indium mononitride (InN), $\mathrm{As_{N}}$, uncharged / DFT-PBEsol (remark: the host's gap nearly or wholly closes in this functional) / longitudinal force constant Φ$_{L}$(As–In) for the 3 In atoms nearest to As 9.5 eV/Å² / k$_{stretch}$(As–In) for the 4th nearest In 8.4 eV/Å²